Simulation summary

We ran LAK on r²SCAN geometries on C-substituted AlAs (F-43m, Al-site dopant fraction 6.25%, dopant concentration 1.4×10²¹ cm⁻³) (periodically doped with neutral impurities, r2SCAN cell parameters from before doping, excluding SOC) (remark: not checked against measurements) and found that its share of the conduction band edge on C is 8.0 % and its spin splitting of the conduction band edge (minority minus majority) is 0.070 eV.